[r2SCAN+rVV10] β-Si3N4(0001) surface with 6.0 NH2 and 6.0 NH groups per nm², N atom (in C4H14HfN3; bonded to 2 H and Hf; accepting an H bond from N) of the adsorbed product of the step N-Hf(NMe2)3* + NH3 → N-Hf(NH2)(NMe2)2* + HNMe2 (earlier: Hf(NMe2)4 binds at N-H and loses NMe2 as HNMe2), coverage 0.67 per nm² (remark: the product may have lower forms): bond distance R(N–H) = 1.01 Å, bond distance R(N–Hf) = 2.11 Å, H···A hydrogen-bond length (accepted from N) = 2.08 Å, vertical offset Δz from the highest non-H atom of the pre-adsorption surface = 2.2 Å
[r2SCAN+rVV10] SiO2(101) (α-cristobalite, single SiOH: 4.9 nm⁻²), N atom (in C2H8NSi; bonded to H, C and Si; accepting an H bond from O, donating an H bond to O) of the adsorbed product of the step O-SiH2(NEt2)* → O-SiH2(NHEt)* + CH2=CH2 (earlier: SiH2(NEt2)2 binds at O-H and loses NEt2 as HNEt2), coverage 0.61 per nm² (remark: the product may have lower forms): bond distance R(N–H) = 1.02 Å, bond distance R(N–C) = 1.48 Å, bond distance R(N–Si) = 1.74 Å, H···A hydrogen-bond length (accepted from O) = 1.68 Å, H···O hydrogen-bond length (as donor) = 2.22 Å, vertical offset Δz from the highest non-H atom of the pre-adsorption surface = 1.2 Å